DFT results

Task: estimate the r2SCAN result for hydrogen at the coincidence-lattice interface of iridium (111) with the nitrogen-terminated (0001) face of WC-type TaN (minimum-energy site, areal solute density 1/1.02 nm⁻², commensurate 16:13 surface cells, θ = 13.9°, ε(TaN) = 2.7%, 2.7%) (remark: an idealized interface, with no sites tried inside the TaN).
Answer: minimum H-N distance from the solute 1.02 angstrom, Bader charge of the H solute 0.40 e and hydrogen solute atomic volume from Voronoi analysis 18.2 Å^3